{"compound": "wurtzite ZnO with 4.17% Na and 4.17% Ga on the cation sublattice", "system": "relaxed lattice parameters and positions (zero stress), one Zn44Na2Ga2O48 SQS, no configurational averaging", "method": "r2SCAN+rVV10", "effective coordination number of O": 3.9, "mean bond length of O [Å]": 1.964}
{"compound": "gas-phase negative ion formation via e⁻ + IrCl(PF3)2 → Ir(PF3)2 + Cl⁻", "method": "ωB97M-V//ωB97X-D3(BJ)", "remark": "not checked against measurements", "thermochemical threshold energy at 0 K [eV]": 0.84}
{"compound": "gas-phase reaction ZrF4(C2H4) → ZrF4 + C2H4", "method": "a collision-limit estimate on ωB97M-V//PBE0-D3(BJ)", "remark": "not checked against measurements", "log10 of an upper bound on the high-pressure rate constant in s⁻¹ (200 °C)": 12.8}
{"compound": "TaNiB2", "space_group": "Pnma, No. 62", "system": "DFT-r2SCAN optimised structure, b_0 < a_0 < c_0", "method": "r2SCAN + SOC", "product ρλ of resistivity and mean free path (constant mean free path, along a) [×10⁻¹⁶ Ω m²]": 15.1, "product ρλ of resistivity and mean free path (constant mean free path, along b) [×10⁻¹⁶ Ω m²]": 23.1, "product ρλ of resistivity and mean free path (constant mean free path, along c) [×10⁻¹⁶ Ω m²]": 52.2, "product ρλ of resistivity and mean free path (constant mean free path, from the conductivity's mean over directions) [×10⁻¹⁶ Ω m²]": 23.3}
{"compound": "amorphous ternary oxide containing indium and zinc in a mole ratio of 1 to 3", "system": "Zn atom (bonded to 4 O; 3.92 Å from the defect) at interstitial H (charge -1; as H on metal; nearest metals Zn at 1.7 Å, Zn at 1.7 Å, Zn at 2.5 Å, Zn at 2.7 Å and Zn at 2.8 Å)", "method": "DFT (r2SCAN)", "remark": "not checked against measurements; a learned potential made the glass; usually not the lowest form at this charge; without the cell's charged background, about 0.2 eV higher per unit of positive charge; with the core hole its sign may differ", "initial-state Zn 1s binding-energy shift (relative to its element's mean in the defect-free film) [eV]": -0.14, "initial-state Zn 1s binding-energy shift (relative to the same atom without the defect) [eV]": -0.04}
{"compound": "methylated amorphous SiO2 with 2.8 Si-CH3/nm² and 1.4 OH/nm² (model of SiOCH)", "system": "RuO4 adsorbed on a full inhibitor layer of octylphosphonic acid (bound by OctPO3H2 + OH* → PC8H18O3* + H2O; 0.7 per nm²), 1.45 nm² surface unit cell, gas-phase pressure of 10 Pa", "method": "transition-state theory on optB88-vdW//r2SCAN+rVV10", "remark": "not checked against measurements; one patch of a glass that a learned potential made; the slab may have a lower form; with estimated vibrations", "log10 of the equilibrium fractional coverage by the intact molecule, ignoring reactions (250 °C)": -7.6}
{"compound": "4H-silicon carbide", "system": "W replacing Si (WSi), most stable geometry for each charge state", "method": "DD-r2SCAN", "remark": "not checked against measurements", "lowest principal value of the elastic dipole (positive if it expands the crystal) (charge 0) [eV]": 8.1, "middle principal value of the elastic dipole (positive if it expands the crystal) (charge 0) [eV]": 13.4, "highest principal value of the elastic dipole (positive if it expands the crystal) (charge 0) [eV]": 13.4}
{"compound": "amorphous phase of In-Ga-Zn-O with 1:3:2 cation stoichiometry", "system": "O atom (bonded to 2 Ga and 1 Zn; 3.44 Å from the defect) at interstitial H (charge -1; as a hydroxyl; nearest metals Zn at 2.2 Å, Ga at 2.5 Å, Ga at 2.7 Å, In at 2.8 Å and Ga at 3.0 Å)", "method": "LAK on r2SCAN geometries", "remark": "such values missed their lab check; a learned potential made the glass; it may ionize in a larger cell; metals trap two of the electrons, and in HSE06 such forms are almost never as stable as charge +1; includes a lasting rearrangement of the glass", "quadrupole coupling C_Q of ¹⁷O [MHz]": 4.00}
{"compound": "gaseous GeHMeCl⁻", "system": "singlet, anion of: chlorohydrido(methyl)germanium", "method": "ωB97X-D3(BJ)", "zero-point energy [eV]": 1.186, "lowest harmonic wavenumber [cm-1]": 148, "highest harmonic wavenumber [cm-1]": 3127}
{"compound": "F interstitial in 5:1:6 (In:Ga:Zn) amorphous In-Ga-Zn oxide", "system": "at a site where it rests at charge -1 as a fluoride ion, with F bonded to Ga at 2.02 Å, In at 2.32 Å, Zn at 2.46 Å, Fermi level at the conduction band minimum, against ½F2", "method": "hybrid DFT (HSE06)", "remark": "a learned potential made the glass; not checked against measurements; one site in one model; includes a lasting rearrangement of the glass", "formation energy (charge -1) [eV]": -3.11}
{"compound": "β-Si3N4(0001) with 6.0 OH/nm² and 6.0 NH/nm²", "system": "reaction O-H* + Ru(EtCp)2 → O-Ru(EtCp)* + EtCpH (Ru(EtCp)2 = bis(ethylcyclopentadienyl)ruthenium) at a full inhibitor layer of (dimethylamino)trimethylsilane (bound by SiMe3(NMe2) + H* → SiC3H9* + C2H7N; 2.0 per nm²), less one molecule per cell,, 1.50 nm² surface unit cell, gas-phase pressure of 10 Pa", "method": "transition-state theory on HSE06-D3(BJ)//r2SCAN+rVV10", "remark": "not checked against measurements; from a constrained structure, not a true saddle; the slab has a lower form; with estimated vibrations", "log10 of the net rate per site in s⁻¹, ignoring competing reactions (150 °C)": -15.9, "log10 of the net rate per site in s⁻¹, ignoring competing reactions (250 °C)": -11.8, "log10 of the net rate per site in s⁻¹, ignoring competing reactions (350 °C)": -9.1}
{"compound": "isolated neutral Sc–Ru diatomic system", "system": "lowest-energy state found, zero impact parameter, as a function of c.m. collision energy", "method": "scalar-relativistic ωB97M-V", "remark": "not checked against measurements", "distance of closest approach (at 1000 eV) [Å]": 0.582, "distance of closest approach (at 3000 eV) [Å]": 0.3999}
{"compound": "a-Ta2O5 (4.7 OH/nm²)", "system": "reaction BuPO3H2 → PC4H10O3* + H* (BuPO3H2 = butylphosphonic acid), 1.27 nm² supercell", "method": "optB88-vdW//r2SCAN+rVV10", "remark": "not checked against measurements; one patch of a glass that a learned potential made; the slab has a lower form", "reaction energy (from the separated reactants to the adsorbed products, with the surface annealed) [eV]": -2.60}
{"compound": "pristine TiN(100)", "system": "reaction [C5H7O2]* + Ru(EtCp)(dmpd) → dmpd* + [C5H7O2]Ru(EtCp)* (Ru(EtCp)(dmpd) = (2,4-dimethylpentadienyl)(ethylcyclopentadienyl)ruthenium) at a full inhibitor layer of acetylacetone (enol) (bound by Hacac → C5H7O2* + ½ H2; 3.4 per nm²), less one molecule per cell,, 1.78 nm² supercell", "method": "optB88-vdW//r2SCAN+rVV10", "remark": "not checked against measurements; a structure isn't fully relaxed; from a constrained structure, not a true saddle", "transition-state energy (relative to the separated reactants) [eV]": 4.51}
{"compound": "bare rutile SnO2(110)", "system": "reaction HfCl4 → HfCl3* + Cl* (dissociative adsorption), 1.29 nm² surface cell", "method": "r2SCAN+rVV10", "remark": "this method missed its lab check on barriers; sensitive to the slab's thickness; the saddle may be that of another motion", "activation barrier (from the adsorbed state) [eV]": 0.51, "transition-state energy (relative to the separated reactants) [eV]": -2.76, "reverse barrier [eV]": 1.47}
{"compound": "3-layer stack of MoSi2N4 in AbBcBbA BcCaCcB CaAbAaC stacking", "system": "site letters run upward through the stack, cations lowercase and anions uppercase", "method": "HSE06 on r2SCAN+rVV10 geometries", "remark": "not checked against measurements", "mean electrostatic potential at layer 2's atoms minus layer 1's (from the bottom) [mV]": 128.5, "mean electrostatic potential at layer 3's atoms minus layer 2's (from the bottom) [mV]": 121.1}
{"compound": "a-WO3 surface (4.1 OH nm⁻²) representing the native oxide of tungsten", "system": "reaction [C4H9O3P]H* + Ru(EtCp)2 → [C4H9O3P]Ru(EtCp)* + EtCpH (Ru(EtCp)2 = bis(ethylcyclopentadienyl)ruthenium) at a full inhibitor layer of butylphosphonic acid (bound by BuPO3H2 + OH* → PC4H10O3* + H2O; 1.4 per nm²), 1.46 nm² supercell", "method": "rev-vdW-DF2//r2SCAN+rVV10", "remark": "not checked against measurements; its electronic state is in doubt; may be too low, as electrons probably enter the slab's coarsely sampled conduction band; one patch of a glass that a learned potential made", "activation barrier (from the adsorbed state) [eV]": 2.47}
{"compound": "wz-ZnO", "system": "(0001) film, -3% epitaxial strain", "method": "r2SCAN+rVV10", "mean Bader charge of Zn [e]": 1.29, "mean Bader charge of O [e]": -1.29}
{"compound": "wurtzite AlN with 8.33% Zn and 8.33% Ti on the cation sublattice", "system": "(0001)-oriented film at +1% biaxial strain, single Al40Zn4Ti4N48 special quasirandom structure", "method": "r2SCAN+rVV10", "remark": "the same calculation in HSE06 missed its lab check", "theoretical band gap (counting any defect levels) [eV]": 1.98}
{"compound": "(111)-oriented SrTiO3/SrZrO3 perovskite superlattice", "system": "alternating 1 and 3 cation layers, zero-stress cell, space group P21/c, pseudocubic axes a ≤ b ≤ c, single domain, 0 K, constant strain", "method": "DFT (LDA)", "remark": "not checked against measurements; omits the quantum motion that keeps real SrTiO3 non-polar", "permittivity between fields of ±1 MV/cm (normal to the layers)": 44.3, "polarization induced by 1 MV/cm (normal to the layers) [μC/cm²]": 3.83, "energy density stored at 1 MV/cm (normal to the layers) [J/cm³]": 1.92}
{"compound": "bare Ru(0001)", "system": "C atom (in CH3In; bonded to 3 H and In) of reacted InMe3 (split into CH3In (on Ru) and 2 × CH3 (on Ru)), coverage 0.99 per nm²", "method": "PBEsol ΔSCF on r2SCAN+rVV10 geometries", "remark": "not checked against measurements; other products may be lower; the hole is probably overscreened in this small cell; a charge-transfer final state, so the main line may lie higher", "core-level C 1s binding-energy shift (relative to C bonded to 3 H and In in gaseous InMe3, after adding the adsorbate-free surface's work function) [eV]": -0.48}
{"compound": "vacancy-compensated Mg-doped Pca2₁ Hf0.5Zr0.5O2, Mg on 3.12% of cation sites and vacancies on 1.56% of O sites", "system": "in-plane cell vectors of the polar phase's (111) plane scaled by +3% biaxial strain, own orientation of lowest energy, one special quasi-random Zr16Hf15MgO63 cell", "method": "DFT (LDA)", "remark": "not checked against measurements", "shortest edge of the pseudocubic cell [Å]": 5.063, "middle edge of the pseudocubic cell [Å]": 5.065, "longest edge of the pseudocubic cell [Å]": 5.247}
{"compound": "isolated neutral Be–In diatomic system", "system": "lowest-energy state found, separate α and β spatial orbitals", "method": "scalar-relativistic r2SCAN", "net number of unpaired spins (0.4 Å apart)": 1, "net number of unpaired spins (0.45 Å apart)": 1, "net number of unpaired spins (0.5 Å apart)": 1, "net number of unpaired spins (0.6 Å apart)": 3, "net number of unpaired spins (0.7 Å apart)": 3, "net number of unpaired spins (0.8 Å apart)": 3}
{"compound": "aqueous conversion of [SnF(H2O)5]³⁺ (octahedral, singlet) to [SnF(H2O)6]³⁺ (capped trigonal prismatic, singlet)", "system": "balanced with H2O(l)", "method": "LC-ωPBE-D3(BJ)/SMD//B3LYP-D4 with no outer waters", "remark": "not checked against measurements", "standard Gibbs energy change at 25 °C [kJ/mol]": 16.3}